NbCu3 [No. 139] by LDA → lowest optical phonon at the zone centre (negative if imaginary) 176.3 cm⁻¹
YZrIr2Al [I-4m2], -2.4% uniaxial strain along [001] by HSEsol+SOC (remark: doubtful) → energy relative to the unstrained cell 5.189 meV/atom
AlB2N3 [No. 156] by r2SCAN → calculated band gap 3.67 eV
ZnIn2S2Se2 [No. 1], P = 8 GPa by optB88-vdW+U → calculated smallest direct gap 1.333 eV
InGa2Al2N5 [No. 160] by PBEsol → elastic constant C13 88.21 GPa, elastic constant C33 386.1 GPa, elastic constant C44 75.75 GPa, Poisson's ratio (Hill average) 0.280, Vickers hardness (empirical estimate) 13.87 GPa, longitudinal speed of sound in a polycrystal 7.513 km/s
B1 SrSe by PET-OMAD-S (machine-learned potential) → longitudinal speed of sound in a polycrystal 4.046 km/s, transverse speed of sound in a polycrystal 2.398 km/s, elastic Debye temperature 255.2 K
ZnCu2 [No. 227] by r2SCAN → density 8.303 g/cm³, mean distance to the nearest neighbour 2.525 Å, lattice constant a 6.753 Å, mean distance from the Zn site to its 16 nearest neighbours 2.831 Å
La3AuGa2 [P4/mmm] by PBEsol → shear modulus (Hill average) 22.07 GPa, Young's modulus (Hill average) 59.19 GPa, elastic constant C11 84.14 GPa, elastic constant C12 54.04 GPa, elastic constant C13 52.94 GPa, elastic constant C33 72.23 GPa
Bi2SnSe5 [No. 1] by rVV10 → volume 33.3 Å³ per atom
Sn6GeSi3 [No. 160] by HSE12 (remark: doubtful: the k-mesh, or the interpolation on it, may be too coarse) → density of states within about 0.2 eV of the Fermi level 0.037 states/eV per atom
MgY2In [No. 225] by r2SCAN (remark: without LO-TO splitting) → highest zone-center phonon 224 cm⁻¹
ScGaAl2N4 [Cmmm] by PBEsol → volume 9.4 Å³ per atom
Ag3Zn5 [No. 65] by PBEsol → phonon-limited resistivity at 300 K 5.7 μΩ cm
K2HfH6 [No. 189], (0001) plane strained biaxially by +0.5% by PBEsol → lowest optical phonon at the zone centre (negative if imaginary) 83.33 cm⁻¹, mean electronic relative permittivity 3.845, long-wavelength refractive index (mean over directions) 1.961, birefringence (extraordinary less ordinary index) 0.185
RaSrSTe [No. 160] by PBEsol → bulk modulus 39 GPa
In2B2N3As [No. 25] by LDA → volume 12.9 Å³ per atom
KSnFI2 [No. 11], (001) plane strained biaxially by +3% by r2SCAN+D3(BJ) → volume 32.7 Å³ per atom
NbSn3S2Se6 [No. 156] by r2SCAN+D3(BJ)+SOC → density of states within about 0.4 eV of the Fermi level 0.399 states/eV per atom
Sc4TeSe5 [C2] by OFR2 → volume 24.7 Å³ per atom
CsNbO3 [No. 99] by PBEsol (remark: without LO-TO splitting) → highest zone-center phonon 857 cm⁻¹
Sr3Ca3Pt3AgAu2 [No. 5] by HSE06 → calculated band gap 0.00 eV
rutile SnO2 [No. 136], (110) plane strained biaxially by +1.2% by r2SCAN → strain normal to the (110) plane -0.454 %
Ba2SrPbTe3S [No. 6] by PET-MAD-S 1.6 (machine-learned potential) → transverse speed of sound in a polycrystal 1.876 km/s, elastic Debye temperature 185.6 K
D022-Mn3Ga [I4/mmm], -2% uniaxial strain along [001] by optB88-vdW → density of states within about 0.2 eV of the Fermi level 0.830 states/eV per atom, mean Fermi velocity 2.779 10⁵ m/s, spin polarisation near the Fermi level -53.28 %, largest spin moment on one atom 2.883 μB; vs experiment: unstrained Mn3Ga (D0_22, I4/mmm): ordered moment 3.29 μB (for Mn, 2b site, total magnitude, tilted 21 deg from c-axis, neutron diffraction)
Sc3In3AlN7 [R3m] by MACE-MPA-0 (machine-learned potential) → bulk modulus 185 GPa
TlAuI2 [No. 12] by PBEsol (remark: without LO-TO splitting) → highest zone-center phonon 200 cm⁻¹
Fe3Co4Ge [No. 123], P = 2 GPa by HSE06 → density of states within about 0.2 eV of the Fermi level 0.130 states/eV per atom, spin polarisation near the Fermi level 99.69 %, largest spin moment on one atom 3.325 μB
Zn4S3Se [I4/mmm] by r2SCAN → formation energy -0.64 eV per atom
wolframite-type ScTaO4 [No. 13] by HSE06+BSE → binding energy of the lowest direct exciton 0.678 eV, energy of the lowest bright exciton 5.268 eV, refractive index at 589 nm with excitons 2.266
MgCdRh2Ge [No. 8] by HSE06 → volume 17.2 Å³ per atom
Cs2GeCl5I [No. 107], (110) plane strained biaxially by -0.75% by r2SCAN → lowest optical phonon at the zone centre (negative if imaginary) 38.49 cm⁻¹, mean electronic relative permittivity 3.076, long-wavelength refractive index (mean over directions) 1.754
Na2NiZnO4 [P2/m] by PBEsol → elastic Debye temperature 555.4 K